Simulation summary

formula; symmetry; method; result
tetragonal GeN₄SiZn₂; No. 121; PET-OMat-S (machine-learned potential); "elastic constant C44 131.6 GPa; Poisson's ratio (Hill average) 0.255; longitudinal speed of sound in a polycrystal 7.681 km/s; transverse speed of sound in a polycrystal 4.407 km/s; elastic Debye temperature 654.3 K"
Y3PtCd2; P-3m1; SevenNet-0 (machine-learned potential); "elastic constant C44 13.41 GPa; Poisson's ratio (Hill average) 0.426; longitudinal speed of sound in a polycrystal 3.423 km/s; transverse speed of sound in a polycrystal 1.226 km/s; elastic Debye temperature 142.8 K"
tetragonal Ge₂Si₁₃Sn; No. 111; MACE-MPA-0 (machine-learned potential); "elastic constant C44 53.82 GPa; Poisson's ratio (Hill average) 0.274; Vickers hardness (empirical estimate) 6.445 GPa; longitudinal speed of sound in a polycrystal 6.743 km/s; transverse speed of sound in a polycrystal 3.761 km/s; elastic Debye temperature 447.4 K"
rhombohedral Br₆MnTi; No. 148; PBEsol; "elastic constant C44 23.08 GPa; largest spin moment on one atom 4.243 μB; Poisson's ratio (Hill average) 0.202; longitudinal speed of sound in a polycrystal 3.368 km/s; transverse speed of sound in a polycrystal 2.058 km/s; elastic Debye temperature 229.2 K"